Computed values

Task: estimate the DD-PBE0 on HSE06 geometries result for the Mn-vacancy pair (Mn_Ga–V_N) in GaN (charge 0, spin 5/2, about Cs symmetry, nucleus: Ga with 4 N at 1.92 to 1.97 Å, 3.25 Å from the atom with the most spin, mean of 2 alike).
Answer: ⁶⁹Ga nuclear quadrupole coupling eQV_zz/h -8.46 MHz and spin-up minus spin-down electron count in the atom's Voronoi cell 0.007 electrons